Simulation summary

## Hf2N [P42/mnm], (110) surface
PBEsol results
WF: 3.59 eV

## intermetallic Pd12PtCu6 [R-3], (0001) face
r2SCAN results
WF: 5.14 eV

## NaCu4Sb2 [R-3m], (0001) surface
r2SCAN results
WF: 2.00 eV

## AgSn2Se3 (silver tin selenide) [C2/m], (1 1 -2) face
r²SCAN+rVV10 results
WF: 4.70 eV

## Ag3GeTe4 [I-42m], (1 0 3) face
r²SCAN+rVV10 results
WF: 5.14 eV

## intermetallic ZrRh [Cmcm], (1 1 1) face
r2SCAN results
WF: 3.76 eV

## ordered Zr0.5Ti0.5Zn [P4/mmm], (2 0 1) face
r2SCAN results
WF: 3.88 eV

## NbTe3 (niobium telluride) [P21/m], (1 0 1) face
rev-vdW-DF2 results
WF: 4.61 eV

## L21 Fe2VAl, (1 1 0) face, spin-unpolarized
PBEsol results
WF: 4.80 eV

## intermetallic PrPt2In6Sn [I4/mmm], (1 0 3) face
RPBE results
WF: 3.42 eV

## GeNbSe [P4/nmm], (0 0 1) face
r2SCAN results
WF: 4.63 eV

## intermetallic Fe5Ir [Cmmm], (1 0 0) face
r2SCAN results
WF: 4.87 eV

## La5As4Te [Immm], (0 1 1) face
r²SCAN+rVV10 results
WF: 3.38 eV

## intermetallic CePd7Au4 [P-1], (-1 2 1) face
RPBE results
WF: 4.37 eV

## Sc5Ge4 (scandium germanide) [Pnma], (0 1 0) face
r²SCAN+rVV10 results
WF: 4.94 eV

## intermetallic Pd8Au3 [C2/m], (1 1 2) face
r2SCAN results
WF: 5.28 eV